## monoclinic CdAsO<sub>2</sub>Cl (space group P2<sub>1</sub>/m, monoclinic)
PBE0 results
calculated electronic band gap: 4.5 eV

## monoclinic TiNbGe<sub>2</sub>Si<sub>2</sub> (space group C2, monoclinic)
DFT (PBEsol) results
remark: without LO-TO splitting
highest-frequency Γ mode without LO–TO splitting: 378 cm-1

## Mg2ZnSSeTe (space group C2)
DFT (PBEsol) results
volume: 26 Å^3/atom

## triclinic ordered CsVTe<sub>0.5</sub>S<sub>0.5</sub>Se<sub>2</sub> (space group P1, triclinic)
DFT (PBEsol) results
formation enthalpy: -0.8 eV per atom

## monoclinic ordered In<sub>0.25</sub>Ga<sub>0.25</sub>Al<sub>0.5</sub>Sb (space group Cm, monoclinic)
DFT (PBEsol) results
isotropic aggregate V<sub>P</sub>: 4.169 km s⁻¹
polycrystalline transverse sound velocity: 2.334 km s⁻¹
Debye temperature Θ<sub>D</sub> from the average sound velocity: 248.2 K

## tetragonal ordered CaCuSb<sub>0.25</sub>As<sub>0.75</sub> (space group I4mm, tetragonal)
DFT-LDA results
average DOS within approximately ±0.4 eV of the Fermi level: 0.125 states/eV per atom
formation energy referenced to the P4/nmm phases of CaCuAs and CaCuSb: 11.61 meV atom⁻¹

## rhombohedral BaBi<sub>2</sub>ZrO<sub>6</sub> (space group R-3, rhombohedral)
r2SCAN meta-GGA results
formation enthalpy: -2.3 eV per atom

## cubic strontium difluoride (space group Fm-3m, cubic), +3% shear deformation between [001] and [110]
HSE06 hybrid DFT results
calculated electronic band gap: 9.0 eV